In-Ga-Zn oxide (amorphous, 1:1:2 metal atomic ratio), defectless; LAK on r²SCAN geometries (remark: such values missed their lab check; a learned potential made the glass); mean size of the quadrupole coupling C_Q of ⁶⁷Zn, highest of 8 quenched samples: 25.2 MHz; 1σ spread in mean magnitude of C_Q for ⁶⁷Zn between 8 independently quenched samples: 1.4 MHz; mean size of the quadrupole coupling C_Q of ⁷¹Ga, mean over 8 quenched samples: 15.4 MHz; mean size of the quadrupole coupling C_Q of ⁷¹Ga, lowest of 8 quenched samples: 13.4 MHz; gallium-71 mean absolute C_Q (max of 8 quenched samples): 17.0 MHz; 1σ configurational spread of the mean ⁷¹Ga quadrupole coupling magnitude C_Q among 8 quenched configurations: 1.3 MHz
β-Si3N4 [P63/m], C on Si's site next to Ge on Si's site, in its lowest form at each charge; HSE06 hybrid DFT (remark: the supercell may bias an open shell's anisotropy; a charge isn't stable at this strain; not checked against measurements); defect level E(-1/-2) − E<sub>v</sub>, hydrostatic strain with ΔV/V₀ = -1.5%: 4.240 eV; ε(-1/-2) − E<sub>VBM</sub> at +2% biaxial (001) strain: 3.943 eV
gas-phase proton-transfer reaction Zn(C<sub>2</sub>H<sub>5</sub>)(OH) + H<sub>2</sub>O → Zn(OH)<sub>2</sub> + C<sub>2</sub>H<sub>6</sub>; CCSD(T)//ωB97X-D3(BJ); reaction enthalpy ΔH<sub>r</sub> (298 K): -48.1 kJ/mol
α-quartz GeO<sub>2</sub> [P3<sub>1</sub>21], Hf<sub>Ge</sub>-Va<sub>Ge</sub> associate, lowest-energy structure taken separately for each charge; r2SCAN meta-GGA (remark: not checked against measurements); charge-state transition level (-/0) referenced to the VBM: 2.02 eV